{"formula": "ZnAlCl4", "sg": "P-1", "xc": "r²SCAN+D3(BJ)", "highest zone-centre vibration of the computed cell [cm⁻¹]": 549.6}
{"formula": "SnGeSi6", "sg": "Pm", "xc": "GFN1-xTB (tight binding)", "highest zone-centre vibration of the computed cell [cm⁻¹]": 467.2, "energy of mixing from SnSi3 and GeSi3 in the P2/m structure [meV/atom]": -33.61}
{"formula": "HfOI2", "sg": "Cm", "xc": "MACE-MPA-0+D3(BJ) (machine-learned potential)", "highest zone-centre vibration of the computed cell [cm⁻¹]": 437.6}
{"formula": "Y2SeSTe", "sg": "Imm2", "xc": "LDA", "highest zone-centre vibration of the computed cell [cm⁻¹]": 272.6}
{"formula": "CaSn₂Pb₂S₅", "sg": "Imm2", "xc": "PBEsol", "highest zone-centre vibration of the computed cell [cm⁻¹]": 247.7}
{"formula": "Na2HfZr3N6", "sg": "Cm", "xc": "r2SCAN", "highest zone-centre vibration of the computed cell [cm⁻¹]": 672.9, "energy of mixing from NaHf2N3 and NaZr2N3 in the P-3m1 structure [meV/atom]": 0.779}
{"formula": "Ca₂SrMg", "sg": "Cmmm", "xc": "PET-MAD-S 1.6 (machine-learned potential)", "highest zone-centre vibration of the computed cell [cm⁻¹]": 180.1}
{"formula": "Sr2CuAgF8", "sg": "Fmmm", "xc": "r2SCAN", "highest zone-centre vibration of the computed cell [cm⁻¹]": 474.7}
{"formula": "cubic calcium metagermanate perovskite", "xc": "AM05", "highest zone-centre vibration of the computed cell [cm⁻¹]": 891.9}
{"formula": "AuGaSe₂", "sg": "I4̄2d", "xc": "r2SCAN", "highest zone-centre vibration of the computed cell [cm⁻¹]": 236.2}
{"formula": "Pb₂TeBrCl", "sg": "C2/m", "xc": "LDA", "highest zone-centre vibration of the computed cell [cm⁻¹]": 166.9}
{"formula": "scandium oxide", "sg": "R3̄c", "xc": "MACE-MPA-0 (machine-learned potential)", "highest zone-centre vibration of the computed cell [cm⁻¹]": 613.8}